DFT results

formula & space group & system & functional & remark & Si-29 contact hyperfine constant [MHz] & ²⁹Si anisotropic hyperfine parameter b (with A∥ = a + 2b) [MHz] \\
\hline
α-quartz SiO2 & P3221 & C on O's site, charge 0, spin 1, about C1 symmetry, nucleus: Si with 3 O at 1.61 to 1.62 Å and 1 C at 1.79 Å, 1.79 Å from the atom with the most spin, the higher in isotropic coupling's size of 2 such & HSE06 & the isotropic part lacks core polarization & 31.0 & 1.82 \\